First-principles data

PET-MAD-S 1.6 (machine-learned potential) predicts that HfTi₅N₆ [C2/m] (biaxially strained by +1.6% in the (010) plane) has a mean atomic volume of 10.1 A^3/atom.